Crystal	Symmetry	Case	Method	Remark	Result
monoclinic CsRbIn<sub>2</sub>O<sub>2</sub>	Cm	(010) surface plane, 5.3 Å slab	HSE06	-	⟨d<sub>NN</sub>⟩ 2.342 Å; shortest interatomic distance 2.064 Å
tetragonal palladium(II) oxychloride	I4<sub>1</sub>/amd	neutral Pd monovacancy, supercell size: 30 atoms, reference: pure elements	LDA	doubtful: it includes the strain energy of another functional's geometry	ΔE<sub>f</sub> 1.88 eV
tetragonal CaMn<sub>4</sub>Al<sub>8</sub>	I4/mmm	Ni substituting for Mn, with 25% nickel	PBEsol	-	electronic DOS in a window of about ±0.4 eV centered on the Fermi energy 0.712 states/eV per atom; spin polarisation in the vicinity of the Fermi level -19.37 %; net spin magnetization integrated over the cell 6.097 μ_B; largest atomic spin magnetic moment 2.126 μ_B
rhombohedral KNaHg<sub>2</sub>Br<sub>6</sub>	R-3	-	PET-MAD-S 1.6 (machine-learned potential)	-	c<sub>44</sub> 2.75 GPa; ν<sub>VRH</sub> 0.349; isotropic aggregate V<sub>P</sub> 1.869 km s⁻¹; polycrystalline transverse sound velocity 0.899 km s⁻¹; θ<sub>D</sub> from elastic constants 91.29 K
Sn3Si6C	Imm2	(100) surface, 7.8 Å film	MS-B86bl	doubtful: it includes the strain energy of another functional's geometry	surface energy 0.73 J/m^2
ilmenite-type calcium stannate	-	Na substituting for Ca, site fraction 1/8	r2SCAN+D3(BJ)	-	net spin magnetization integrated over the cell 1 μ_B; largest atomic spin magnetic moment 0.085 μ_B
MgCdZnSe3	P3m1	(11-20) surface, 10.4 Å film	rSCAN	doubtful: it includes the strain energy of another functional's geometry	surface energy 0.40 J/m^2
trigonal BaMgZn<sub>2</sub>Ga<sub>2</sub>	P-3m1	-	PBEsol	-	min. optical phonon freq. at Γ (imag. as negative) 62.68 cm^-1
cubic Ra<sub>2</sub>ScSbO<sub>6</sub>	Fm-3m	-	LDA	doubtful: it includes the strain energy of another functional's geometry	formation energy -3.03 eV atom⁻¹
hexagonal La<sub>6</sub>AlTe<sub>2</sub>	P-62m	(10-10) surface plane, 14.9 Å slab	r²SCAN	-	⟨d<sub>NN</sub>⟩ 3.223 Å; vertical distance between the film's topmost and bottommost nuclei 13.09 Å; shortest interatomic distance 3.089 Å
rhombohedral CuGaSnSiO<sub>6</sub>	R3	-	MACE-MPA-0 (machine-learned potential)	-	cell volume per atom 10.6 Å³ per atom
tetragonal Ca<sub>2</sub>AuZn<sub>4</sub>Si<sub>3</sub>	P-4m2	neutral Si monovacancy (8-fold site), supercell size: 30 atoms, reference: pure elements	r²SCAN	-	ΔE<sub>f</sub> 1.20 eV
AuCu2NiSn2	C2/m	(100) surface, 6.5 Å film	HSE06	doubtful: it includes the strain energy of another functional's geometry	surface energy 0.87 J/m^2
rhombohedral MgCu<sub>2</sub>Se<sub>2</sub>	R-3m	(11-20) surface plane, 15.7 Å slab	r2SCAN+D3(BJ)-ATM	-	surface energy 0.68 J/m^2
trigonal HfTaCN	P3m1	(11-20) surface plane, 6.2 Å slab	PBEsol	-	surface energy 3.37 J/m^2
Al7NAs6	R3	Mg substituting for Al (site 1 of 3), 1 in 21	HSE06	-	computed largest eigenvalue gap in the neighborhood of the Fermi level 1.855 eV; computed occupied-unoccupied gap 0.000 eV; largest atomic spin magnetic moment 0.065 μ_B
InBi4Se7	P-3m1	neutral Se vacancy (site 2 of 4), 36-atom cell	vdW-DF	-	electronic DOS in a window of about ±0.4 eV centered on the Fermi energy 0.184 states/eV per atom
Pd8TeS	P-4	-	r²SCAN	-	formation energy -0.22 eV atom⁻¹
LiGaSi2O6	C2/c	(001) surface, 5.0 Å film	HSE06	-	⟨d<sub>NN</sub>⟩ 1.663 Å; vertical distance between the film's topmost and bottommost nuclei 5.146 Å; shortest interatomic distance 1.563 Å
hexagonal ScHfZr<sub>6</sub>	P-6m2	W substituting for Zr (site 1 of 2), site fraction 1/18	MS-PBEl	doubtful: it includes the strain energy of another functional's geometry	energy of substitution 1.38 eV
trigonal W<sub>2</sub>V<sub>2</sub>S<sub>5</sub>Te<sub>3</sub>	P3m1	neutral Te monovacancy (site 2 of 3), supercell size: 36 atoms, reference: pure elements	rVV10	-	ΔE<sub>f</sub> 1.21 eV
monoclinic Mg<sub>2</sub>Hg<sub>2</sub>SeS<sub>3</sub>	Pm	-	r²SCAN	-	computed E<sub>g</sub> 1.26 eV
tetragonal SrPd<sub>4</sub>In<sub>6</sub>	I-42m	-	PBEsol	-	formation energy -0.52 eV atom⁻¹
monoclinic Zr<sub>2</sub>PtGeSi	C2/m	-	r²SCAN	-	bulk modulus 165 GPa